First-principles data

β-Si₃N₄(0001) with 6.0 × 10¹⁴ cm⁻² OH and 6.0 × 10¹⁴ cm⁻² NH, reaction O-H* + Mo(PhEt)2 → O-Mo(PhEt)(PhEt·H)* (Mo(PhEt)2 = bis(ethylbenzene)molybdenum), 1.50 nm² cell, gas at 10 Pa | transition-state theory on HSE06-D3(BJ)//r²SCAN+rVV10 (remark: r2SCAN+rVV10 missed its lab check on sticking probabilities; a lower path may exist; the slab has a lower form) | Arrhenius parameter E_a for the rate constant from the adsorbed state at 250 °C 1.63 eV | log10(k/s⁻¹) from the adsorbed state at 250 °C -2.9 | log10 of the back-reaction rate constant in s⁻¹ at 250 °C 5.2 | log10(r_fwd / s⁻¹) per site at 250 °C, reverse reaction neglected -8.5